compound  space group  system  method  E_vac − EF [eV]
(1 0 1) YbPd2Si2 surface  I4/mmm  top layer half a plane of Yb, then Pd  r2SCAN  3.04
Hf2Co12P7  P-6  (11-20) surface, ending in Co over Hf2P, Co, CoP and CoP  r2SCAN  3.84
(1 1 0) MgCu2-type ZrW2 surface  -  top layer half a plane of W, then ZrW  r2SCAN  3.91
(0 0 1) YbFe2Ge2 surface  I4/mmm  top layer half a plane of Yb, then Ge  r2SCAN  2.52
Li(O2)4  P2/m  (010) surface, ending in half a plane of O over 2 O and LiO2  r2SCAN+rVV10  5.57
(0001) Ti6O surface  P-31m  top layer half a plane of O, then 3 Ti  r2SCAN  4.30
(0 0 1) W2RhIr5 surface  Amm2  top layer 2 Ir, then WIr  r2SCAN  5.21
RhGa3  P42/mnm  (111) surface, ending in Ga over 2 Ga  r2SCAN  4.29